Crystal & Symmetry & System & Method & Remark & Substitution energy [eV] \\
\hline
tetragonal SnPb$_{3}$SeTe$_{3}$ & P4/mmm & In$_{\mathrm{Pb}}$ center (next to 1 Se and 5 Te), sublattice concentration 1/12 & PW91 & doubtful: it includes the strain energy of another functional's geometry & 0.26 \\
cubic PtLaSb & F$\bar{4}$3m & Cd$_{\mathrm{Sb}}$ center, sublattice concentration 1/8 & DFT-PBE & - & 1.65 \\
tetragonal ordered Cd$_{0.5}$Zn$_{0.5}$S & P$\bar{4}$m2 & Al$_{\mathrm{Cd}}$ center, sublattice concentration 1/8 & DFT-PBEsol & - & 0.12 \\
rhombohedral SnBeAs$_{2}$ & R3m & Sb$_{\mathrm{Sn}}$ center, sublattice concentration 1/7 & DFT-PBE & - & 0.88 \\
hcp elemental cadmium & - & Sn$_{\mathrm{Cd}}$ center, +2% (0001) epitaxial strain, dopant fraction 1/36 & r²SCAN+rVV10 & doubtful: it includes the strain energy of another functional's geometry & 0.52 \\
BiNb2SbS4 & P-3m1 & Cl substituting for S (site 2 of 2), 1 in 16 & DFT-PBE & doubtful & 0.34 \\
tetragonal ordered Ba$_{0.5}$Sr$_{0.5}$Zr$_{0.5}$Ti$_{0.5}$O$_{3}$ & P4$_{2}$/m & substitutional vanadium on the zirconium site, sublattice concentration 1/4 & DFT (LDA) & doubtful: it includes the strain energy of another functional's geometry & 3.12 \\
KNaI2 & R-3m & Br substituting for I, 1 in 14 & DFT (LDA) & doubtful: it includes the strain energy of another functional's geometry & -0.46 \\
Al4Hf2C5 & C2/m & Mo substituting for Hf, 1 in 6 & DFT-PBEsol & doubtful: it includes the strain energy of another functional's geometry & 2.31 \\
rhombohedral ordered Cd$_{0.5}$Hg$_{0.5}$Te & R3m & In$_{\mathrm{Hg}}$ center, sublattice concentration 1/7 & DFT-r2SCAN & doubtful & -0.20 \\
tetragonal ordered Zr$_{0.5}$Hf$_{0.5}$O$_{2}$ & P$\bar{4}$m2 & In$_{\mathrm{Hf}}$ center, sublattice concentration 1/4 & SevenNet-l3i5+D3(BJ) (machine-learned potential) & - & 7.63 \\
monoclinic ordered In$_{0.4}$Ga$_{0.2}$Al$_{0.4}$As & Cm & Si$_{\mathrm{As}}$ center (next to 1 Al and 3 In), sublattice concentration 1/15 & vdW-DF-cx & doubtful: it includes the strain energy of another functional's geometry & 1.41 \\
rhombohedral ordered InP$_{0.5}$Sb$_{0.5}$ & R3m & Te$_{\mathrm{Sb}}$ center, sublattice concentration 1/7 & DFT-PBE & doubtful: it includes the strain energy of another functional's geometry & -0.26 \\
orthorhombic Ga$_{4}$CuRu & Pmmm & Ir$_{\mathrm{Ru}}$ center, sublattice concentration 1/4 & DFT (LDA) & - & -0.45 \\
rhombohedral CdPbTe$_{2}$ & R$\bar{3}$m & Bi$_{\mathrm{Pb}}$ center, sublattice concentration 1/7 & DFT-PBE & doubtful & 0.38 \\
cubic Ag$_{7}$Li & Fm$\bar{3}$m & Au$_{\mathrm{Ag}}$ center (next to 12 Ag), sublattice concentration 1/28 & DFT-PBE & doubtful: it includes the strain energy of another functional's geometry & -0.21 \\